Calculated properties

PBEsol on HSE06 geometries gives the H_i-Cl_O complex in monoclinic zirconium oxide (P2_1/c, No. 14) (charge -1, spin 1/2, on the O site with 3 Zr at a mean 2.09 Å, about C1 symmetry, nucleus: Zr with 7 O at 2.05 to 2.34 Å and 1 Cl at 3.28 Å, 4.02 Å from the atom with the most spin) (remark: hardly checked against measurements for such a metal; the orbital term is left out, and may be large; the isotropic part lacks core polarization) a ⁹¹Zr dipolar hyperfine term T (A∥ = a_iso + 2T) of 1.40 MHz.